crystal & symmetry & system & functional & theoretical band gap [eV] & observed \\
\hline
Rb-Pd-Sn compound RbPdSn3 & #194 & - & r²SCAN+rVV10 & 0.00 & - \\
RbCuTe (rubidium copper telluride) & #194 & - & HSE & 1.51 & - \\
CsK2P & P-3m1 & - & r²SCAN & 0.57 & - \\
Mn3GeC & I4/mcm & - & r²SCAN & 0.00 & - \\
Y4Si2BrCl3 & #156 & - & HSEsol & 0.24 & - \\
AlB3O6 & C2/c & - & GGA-PBE & 5.42 & - \\
Li2BeTeBr2 & P63mc & - & HSE & 4.03 & - \\
BaMgGeSe4 & #40 & - & r²SCAN+rVV10 & 2.11 & - \\
Ta5WTe2 & Pmma & - & r²SCAN+rVV10 & 0.00 & - \\
K2NiP2 (potassium nickel phosphide) & #63 & - & r²SCANh & 1.49 & - \\
Ba2BeP2 (barium beryllium phosphide) & #72 & - & HSE & 1.15 & - \\
Tl2Pt3SeS3 & #8 & - & r²SCAN+rVV10 & 0.41 & - \\
KIF4 & C2/m & - & PBE0 & 5.34 & - \\
antifluorite sodium oxide & - & start: r²SCAN & GW (G0W0 from r²SCAN) & 4.56 & - \\
strontium hafnate (SrHfO3) & #99 & - & PBE0 & 6.12 & SrHfO3 (cubic perovskite, Pm-3m): band gap 6.1 eV \\
Cs2RbYI6 (cesium rubidium yttrium iodide) & #225 & - & r²SCAN & 3.78 & - \\